Simulation summary

We ran binary-encounter-Bethe (BEB) theory on G0W0 levels//ωB97X-D3(BJ) on gaseous NbO(OMe)2 (name: dimethoxooxoniobium) (remark: not checked against measurements) and found that its peak total electron-impact ionization cross section is 16.2 Å² and its electron energy at the peak of the ionization cross section is 82 eV. When an O atom (neighbours Ga at 1.88 Å (which has 5 O), In at 2.06 Å (6 O), In at 2.17 Å (6 O); 3.12 Å from the defect) at an O vacancy (charge 0; the missing O was bonded to 3 Ga; nearest metals Ga at 1.5 Å, Ga at 1.5 Å, Ga at 2.4 Å, Ga at 3.0 Å and Ga at 3.0 Å) in amorphous In-Ga-O with In:Ga = 1:2 is calculated with LAK on r2SCAN geometries (remark: such values missed their lab check; a learned potential made the glass), the quadrupole coupling C_Q of ¹⁷O is 3.24 MHz and the field-gradient asymmetry η is 0.40. When O_i in a-In<sub>2</sub>O<sub>3</sub> (where, in charge state 0, a peroxide bond joins an O with 2.21 and 2.42 Å bonds to In and an O with 2.25, 2.32 and 2.56 Å bonds to In) is calculated with HISS (remark: a learned potential made the glass; not checked against measurements, and a related check on crystals missed; a single hole may be bound too weakly; one site in one model), the effective correlation energy U is -0.33 eV. When a free-standing (001) film of 6 cation layers cut from antipolar orthorhombic (Pbca) HfO2 (indexed on a 10.0 × 5.2 × 5.0 Å cell, bare, doped with 1 La for Hf and 1 interstitial H per 52 Å² cell, dopants in the second cation layer) is calculated with r2SCAN on r2SCAN+rVV10 geometries (remark: the same calculation in r2SCAN+rVV10 missed its lab check; includes a move of the H to the surface; includes a rearrangement of a face with the dopants in the middle), the segregation energy from the film's middle (negative if favorable) is -1.114 eV per La. When an O atom (bonded to 2 In and 2 Zn; 3.23 Å from the defect) at an O vacancy holding one H (charge -1; as H on metal; the missing O was bonded to 2 In, 1 Ga and 1 Zn; nearest metals Ga at 1.6 Å, In at 2.1 Å, In at 2.2 Å, Zn at 2.9 Å and Zn at 3.0 Å) in non-crystalline In–Ga–Zn oxide with [In]:[Ga]:[Zn] = 3:2:1 is calculated with r2SCAN meta-GGA (remark: such values missed their lab check; a learned potential made the glass; it may ionize in a larger cell; metals trap two of the electrons, and in HSE06 such forms are almost never as stable as charge +1), the quadrupole coupling C_Q of ¹⁷O is 2.67 MHz and the field-gradient asymmetry η is 0.45. We ran r2SCAN+rVV10 on a-Si<sub>3</sub>N<sub>4</sub> with F and NH (rearranged) plus 1.7 adsorbed HF per nm² (surface unit cell of 1.16 nm²) (remark: a rebuilt layer, which a real surface needn't reach; one patch of a glass that a learned potential made) and found that its mean Bader charge before the modification (surface Si bonded to 1 F of the added atoms) is 3.23 e, its mean Bader charge after the modification (surface Si bonded to 1 F of the added atoms) is 3.28 e, its mean length of the intact back bonds to N before the modification (surface Si bonded to 1 F of the added atoms) is 1.722 Å and its mean length of the intact back bonds to N after the modification (surface Si bonded to 1 F of the added atoms) is 1.722 Å. We ran r2SCAN meta-GGA on Y on Zr's site next to interstitial H in ZrSiO4 (I41/amd) (charge 0, C1 symmetry, local vibrational mode: the 2nd highest of 4, a bend or wag of H across its bond to O) (remark: the structure may be metastable in r2SCAN) and found that its harmonic wavenumber is 1250 cm-1 and its harmonic wavenumber (¹⁸O in place of ¹⁶O at an O 0.99 Å from the defect's H) is 1247 cm-1. We ran r2SCAN on HSE06 geometries on an Y<sub>Al</sub>-C<sub>Al</sub> pair in sapphire (Al<sub>2</sub>O<sub>3</sub>) (charge +2, spin 1/2, about C1 symmetry, nucleus: C with 3 O at 1.29 to 1.30 Å, part of the defect, 2.99 Å from the atom with the most spin) and found that its net spin on the atom (in its Voronoi cell) is 0.000 electrons. When a Pd<sub>Ga</sub> center in zinc-blende GaP (No. 216) (overall spin moment 3 μB when the defect charge is 0, 2 μB when it is -1) is calculated with HSE06 hybrid DFT (remark: the spin is unsure; such values missed their lab check), the relaxation energy (charge 0, from the geometry of charge -1) is 0.21 eV, the Huang Rhys factor (charge 0, from the geometry of charge -1) is 13, the effective phonon energy (charge 0, along the 0/-1 configuration coordinate) is 15 meV, the relaxation energy (charge -1, from the geometry of charge 0) is 0.19 eV, the Huang Rhys factor (charge -1, from the geometry of charge 0) is 12 and the effective phonon energy (charge -1, along the 0/-1 configuration coordinate) is 14 meV. When the surface reaction CH<sub>3</sub>CH<sub>2</sub>OH_ads → CH<sub>2</sub>CH<sub>2</sub>OH_ads + H_ads on Ru(0001) with 4.9 × 10¹⁴ cm⁻² of preadsorbed C<sub>2</sub>H<sub>5</sub> (1.02 nm² surface supercell) is calculated with harmonic transition-state theory on rev-vdW-DF2 (remark: this method missed its lab check on clean surfaces' barriers; the layer has a lower arrangement that the search missed; the search may have missed a lower arrangement of the layer), the log10 of the forward rate constant in s⁻¹ (200 °C) is 3.1, the log10 of the forward rate constant in s⁻¹ (300 °C) is 4.7, the log10 of the forward rate constant in s⁻¹ (400 °C) is 5.8, the log10 of the backward rate constant in s⁻¹ (300 °C, per site at unit coverages) is 6.4 and the log10 of the reaction probability per collision from the gas (300 °C, if the layer doesn't block it) is -7.4. When the Al(CH<sub>3</sub>)<sub>2</sub>Cl* → Al(CH<sub>3</sub>)<sub>2</sub>* + Cl* step on Al-terminated RuAl(100) at a PF<sub>3</sub> precoverage of 1.9 nm⁻² (1.07 nm² surface supercell) is calculated with rev-vdW-DF2 (remark: this method missed its lab check on clean surfaces' barriers; an adsorbed state may be short-lived), the activation barrier from the adsorbed reactant is 0.45 eV. We ran harmonic transition-state theory on optB88-vdW//rev-vdW-DF2 on the reaction Hf(CH3)2Cp2* → Hf(CH3)Cp2* + CH3* on Si-terminated HfSi(210) (axes b < c < a) (remark: the same calculation in rev-vdW-DF2 missed its lab check on barriers; the barrier may be too low, as DFT didn't follow the whole path) and found that its log10 of the forward rate constant in s⁻¹ (200 °C) is 3.7, its log10 of the forward rate constant in s⁻¹ (300 °C) is 5.1, its log10 of the forward rate constant in s⁻¹ (400 °C) is 6.1, its log10 of the backward rate constant in s⁻¹ (300 °C, per site at unit coverages) is 4.4 and its log10 of the reaction probability per collision from the gas (300 °C) is -1.5. We ran r2SCAN meta-GGA on a N<sub>As</sub>-Ga<sub>As</sub> pair in ZB GaAs (charge state -2) and found that its Bader charge of Ga (one atom 1.1 Å from the defect's centre) is 0.60 e, its Bader charge of Ga (one atom 2.0 Å from the defect's centre) is -0.04 e, its Bader charge of Ga (mean over 2 atoms 2.8 Å from the defect's centre) is 0.87 e, its Bader charge of Ga (mean over 2 atoms 3.2 Å from the defect's centre) is 0.43 e, its Bader charge of As (mean over 2 atoms 3.4 Å from the defect's centre) is -0.68 e and its Bader charge of Ga (one atom 3.8 Å from the defect's centre) is 0.88 e. When an O atom (bonded to 3 In; 3.41 Å from the defect) at an O vacancy holding one H (charge -1; as H on metal; the missing O was bonded to 3 In and 1 Zn; nearest metals In at 1.6 Å, In at 2.0 Å, Zn at 2.3 Å, In at 2.7 Å and In at 3.6 Å) in amorphous In-Zn oxide (In:Zn = 1:3) is calculated with HSE06 on r2SCAN geometries (remark: such values missed their lab check; a learned potential made the glass; it may ionize in a larger cell; metals trap two of the electrons, and in HSE06 such forms are almost never as stable as charge +1), the quadrupole coupling C_Q of ¹⁷O is 4.88 MHz. When an O atom (bonded to 1 Ga and 3 Zn; 2.90 Å from the defect) at an O vacancy holding one H (charge -1; as H on metal; the missing O was bonded to 1 In, 1 Ga and 1 Zn; nearest metals Zn at 1.5 Å, Ga at 1.8 Å, In at 2.0 Å, Ga at 2.7 Å and Zn at 3.5 Å) in non-crystalline In–Ga–Zn oxide with [In]:[Ga]:[Zn] = 2:1:1 is calculated with r2SCAN meta-GGA (remark: such values missed their lab check; a learned potential made the glass; the structure isn't a minimum in HSE06; it may ionize in a larger cell; metals trap two of the electrons, and in HSE06 such forms are almost never as stable as charge +1), the quadrupole coupling C_Q of ¹⁷O is 3.02 MHz and the field-gradient asymmetry η is 0.12. We ran r2SCAN on HSE06 geometries on a N<sub>O</sub>-Al<sub>Si</sub> pair in tetragonal HfSiO<sub>4</sub> (No. 141) (charge +1, spin 1/2, about C1 symmetry, nucleus: O with 1 Si at 1.63 Å and 2 Hf at 2.16 to 2.29 Å, 2.65 Å from the atom with the most spin) (remark: this charge is never the stable one; in a test radical the isotropic part was over 25% off the all-electron value) and found that its isotropic ¹⁷O hyperfine coupling a is -4.95 MHz and its axial ¹⁷O hyperfine coupling b (A∥ = a + 2b) is -2.97 MHz. When a free-standing 1.08 nm thick (100) film of cubic PtAl<sub>2</sub> (No. 225) (7 atomic planes, both outermost planes Al, [001] transport at 300 K) is calculated with PBEsol on rescaled r2SCAN geometries (remark: not checked against measurements), the ballistic conductance per width is 10.5 G₀/nm, the ballistic conductance per cross-sectional area is 0.753 ×10¹⁵ S/m², the ratio to the bulk's ballistic conductance per area is 0.817 and the ratio to the bulk's conductivity (at the same constant relaxation time) is 0.656. We ran PBEsol ΔSCF on HSE06 geometries on a C atom (bonded to 3 Si at 1.78 to 1.81 Å; 2.0 Å from the defect's centre; 5.4 Å into the 4H-SiC from the interface) at a Si vacancy (charge -2; spin moment 2 μB; 3.8 Å into the 4H-SiC from the interface) in a stack of SiO2 on 4H-SiC(11-20) (remark: atoms' shifts narrowly missed their lab check; one small model of the interface) and found that its initial-state part of the C 1s shift (relative to the same atom without the defect) is -1.59 eV and its final-state (screening) part of the C 1s shift (relative to the same atom without the defect) is -0.73 eV. When gaseous In(O)Me (name: methyloxoindium) is calculated with binary-encounter-Bethe (BEB) theory on G0W0 levels//ωB97X-D3(BJ) (remark: this method missed its lab check), the peak total electron-impact ionization cross section is 9.77 Å². We ran PBEsol on HSE06 geometries on a Ge<sub>Si</sub>-Be<sub>Si</sub> pair in 4H-SiC (4H polytype, charge -1, spin 1/2, on the hexagonal site of Si and the hexagonal site of Si, about C1 symmetry, nucleus: Si with 4 C at 1.86 to 1.90 Å, 1.86 Å from the atom with the most spin) and found that its net spin on the atom (in its Voronoi cell) is 0.011 electrons. We ran r2SCAN ΔSCF on r2SCAN+rVV10 geometries on a C atom (in CHO; bonded to H and O, and to O of the surface) of reacted CO (turned into CHO2 (with OH from the slab, on Ge)) on Ge(100)-(2×1), with one OH and one H on each dimer, and every OH on the same side of the row (coverage 0.78 per nm²) (remark: not checked against measurements; other products may be lower) and found that its initial-state part of the C 1s shift (relative to C bonded to O in gaseous CO) is 0.95 eV. When the ligand transfer F* + SiCl(CH3)3 → Cl* + SiF(CH3)3, which hands Cl to a top Hf atom (originally bonded to 5 F and 1 O) on amorphous HfO2 with 6.7 F per nm² (1.19 nm² cell) is calculated with r2SCAN+rVV10 (remark: one patch of a glass that a learned potential made; the surface is metastable, as it has a lower form), the Cl-Hf distance at the transition state (a bond that the reaction forms) is 2.56 Å, the Si-F distance at the transition state (a bond that the reaction forms) is 1.93 Å, the Si-Cl distance at the transition state (a bond that the reaction breaks) is 2.53 Å, the F-Hf distance at the transition state (a bond that the reaction breaks) is 2.06 Å and the lower bound on the transition state's imaginary frequency is 120 cm-1. We ran r2SCAN+rVV10 on AlN:Li,Ta (16.7 and 16.7 cat%, respectively), layered hexagonal structure with the layers fixed flat (fully relaxed, single Al<sub>32</sub>Li<sub>8</sub>Ta<sub>8</sub>N<sub>48</sub> SQS) (remark: not checked against measurements) and found that its energy relative to the wurtzite phase is 37.5 meV per formula unit. We ran RPBE on diffusion of the pair of substitutional F and a vacancy on N sites along the Σ3 (111)[1-10] symmetric tilt grain boundary in rock-salt TiN (remark: not checked against measurements) and found that its segregation energy from the same defect in bulk TiN (negative if bound) is -0.28 eV.